Computed values

At the PBEsol level, BaPd2S4 (P21/m) (+1.6% biaxial strain in the (001) plane, other dimensions held) shows a theoretical energy gap of 0.87 eV.
According to WC, monoclinic AuSn4InSb4 (No. 3) (P = 6 GPa) has a mean atomic volume of 24.9 Å3/atom.
According to TM, RhSn (Pnma) (+2.4% biaxial strain in the (100) plane) has an electronic DOS in a window of about ±0.2 eV centered on the Fermi energy of 0.416 states/eV per atom.
According to PBEsol+DMFT, cubic CoCu (No. 221) has a maximum dynamically screened moment of a d shell in the paramagnetic state of 1.126 μ_B, a largest equal-time local magnetic moment of any d shell of 1.666 μ_B and a quasiparticle mass renormalization of 3.018.